First-principles data

When the reaction N(surface) + 3/2 F2(g) → 3 F(surface) + 1/2 N2(g) on reconstructed clean β-Si3N4(0001) surface after replacement of 1.3 N atoms per nm² with 3 F each (lateral cell area of 1.50 nm²) is calculated with rev-vdW-DF2//r2SCAN+rVV10 (remark: not checked against measurements; a rebuilt layer, which a real surface needn't reach; its edge-sharing tetrahedra may be unusually reactive), the avg. reaction energy, zero to current coverage is -15.32 eV. We ran r²SCAN on Gd-substituted wurtzite Al0.67Sc0.33N (8.33% cation-site substitution) (zero stress, single Al28Sc16Gd4N48 SQS, monodomain state) (remark: not checked against measurements) and found that its piezoelectric constant e33 is 2.41 C/m2, its piezoelectric constant e31 is -0.67 C/m2, its piezoelectric constant e15 is -0.28 C/m2 and its clamped-film piezoelectric coefficient e31,f is -2.18 C/m2. We ran ωB97M-V//r2SCAN+rVV10 on HfCl4 adsorbed on a full inhibitor layer of 1,3-dimethylimidazol-2-ylidene (bound by IMe + H* → C5H9N2*; 0.7 per nm²) on amorphous SiO2 with 4.1 OH/nm² (lateral cell area: 1.45 nm²) (remark: not checked against measurements; includes a rearrangement of the surface; one patch of a glass that a learned potential made; the slab has a lower form) and found that its adsorption energy of the intact molecule, negative when bound is -2.52 eV. We ran r2SCAN-D4//ωB97X-D3(BJ) on the unimolecular decomposition of RuH2F2(g) to RuHF2(g) and H(g) (remark: not checked against measurements) and found that its ΔE_diss(0 K) is 2.51 eV. We ran r2SCAN-D4//ωB97X-D3(BJ) on gas-phase negative ion formation via e⁻ + GaBr2 → GaBr⁻ + Br (remark: not checked against measurements) and found that its 0 K thermochemical threshold energy is 1.36 eV. When the gas-phase reaction Rh(MeCp)(CO)2 + NH3 → Rh(NH2)(CO)2 + MeCpH is calculated with CCSD(T)//PBE0-D3(BJ) (remark: not checked against measurements), the ΔH(298 K) of reaction is 190.9 kJ mol⁻¹. We ran PBEsol at r2SCAN's lattice on the Nb-H pair (Nb_{Zr}–H_{i}) in baddeleyite (zirconium dioxide) (charge -1, C1 symmetry, local vibrational mode: the highest of 3, mainly a stretch of Nb-H) and found that its harmonic wavenumber is 1622 cm-1. When 1/3[-12-10](10-10) slip in ruthenium metal (P6_3/mmc) is calculated with RPBE on r2SCAN geometries (remark: not checked against measurements), the unstable stacking fault energy γ_usf with relaxation only normal to the slip plane is 1096 mJ/m². We ran HSE06 on r2SCAN geometries on an O atom (bonded to 3 Ga; 3.09 Å from the defect) (the lower in coupling of 2 such) at an O vacancy (charge +2; the missing O was bonded to 3 Ga; nearest metals Ga at 2.6 Å, Ga at 2.8 Å, Ga at 2.8 Å, Ga at 3.0 Å and Ga at 3.2 Å) in amorphous Ga2O3 (a-Ga2O3) (remark: such values missed their lab check; a learned potential made the glass) and found that its ¹⁷O QCC (C_Q) is 6.63 MHz. We ran HSE06-D3(BJ)//r2SCAN+rVV10 on the reaction HfBr2* + 2 F* → Hf vacancy + HfF2Br2(g) at a top Hf atom (originally bonded to 6 F) on non-crystalline HfF4 (lateral cell area of 1.39 nm²) (remark: not checked against measurements; one site of one small amorphous model) and found that its etch product desorption energy is 2.75 eV. When an O atom (bonded to 2 In and 1 Zn; 3.92 Å from the defect) at interstitial H (charge +1; as a hydroxyl; nearest metals In at 2.5 Å, In at 2.7 Å, Ga at 2.7 Å, Ga at 2.9 Å and In at 3.1 Å) in amorphous InGaZnO4 (a-InGaZnO4) is calculated with r²SCAN (remark: not checked against measurements; a learned potential made the glass; without the cell's charged background, about 0.2 eV higher per unit of positive charge; with the core hole its sign may differ), the O 1s binding energy shift without final-state effects, relative to the O average in the defect-free film is -0.12 eV and the initial-state ΔBE(O 1s) vs. the same atom without the defect is 0.23 eV. When adsorbed CH3C(CH)NCH on Si-terminated CoSi2(111) is calculated with rev-vdW-DF2, the Bader charge on the adsorbate (net) is -1.96 e, the adsorbate-induced work function change, one adsorbate per 1.12 nm² is -0.76 eV and the highest-frequency harmonic mode of the adsorbate is 3043 cm-1. We ran LDA on the polar Pca2₁ phase of ZrO2 with 18.8 cat.% Lu and compensating vacancies on 4.69% of O sites (zero stress, single Zr26Lu6O61 SQS, single domain, axis 1 ∥ long axis, axis 3 ∥ P (fluorite reference)) (remark: not checked against measurements; the polar phase is strongly distorted) and found that its elastic modulus C11 is 341 GPa, its elastic modulus C22 is 404 GPa, its elastic modulus C33 is 378 GPa, its elastic modulus C23 is 138 GPa, its elastic modulus C13 is 105 GPa and its elastic modulus C12 is 142 GPa. We ran ωB97X-D3(BJ) on the gas-phase ligand exchange RuCp2 + Al(CH3)3 → Ru(CH3)Cp + Al(CH3)2Cp and found that its entropy of reaction at 298 K and 1 bar is 53.4 J/(mol K) and its ΔZPVE from reactants to products is -5.1 kJ mol⁻¹. We ran r²SCAN on an O atom (bonded to 1 In, 1 Ga and 1 Zn; to 2 In, 1 Ga and 1 Zn without the defect; 2.46 Å from the defect) at an O vacancy holding one H (charge +1; as H on metal; the missing O was bonded to 1 In, 1 Ga and 1 Zn; nearest metals Ga at 1.7 Å, Zn at 2.1 Å, In at 2.1 Å, In at 3.6 Å and In at 3.8 Å) in amorphous In-Ga-Zn-O (In:Ga:Zn = 2:1:1) (remark: not checked against measurements; a learned potential made the glass; without the cell's charged background, about 0.2 eV higher per unit of positive charge; with the core hole its sign may differ) and found that its O 1s binding energy shift without final-state effects, relative to the O average in the defect-free film is 0.24 eV and its initial-state ΔBE(O 1s) vs. the same atom without the defect is 0.53 eV. When bis(ethylcyclopentadienyl)ruthenium adsorbed on a full inhibitor layer of hexafluoroacetylacetone (enol) (bound by Hhfac → C5HO2F6* + ½ H2; 2.7 per nm²) on Cu (111), bare (lateral cell area: 1.48 nm²) is calculated with rev-vdW-DF2//r2SCAN+rVV10 (remark: not checked against measurements; the inhibitors move aside, over an unknown barrier), the adsorption energy of the intact molecule, negative when bound is -0.44 eV.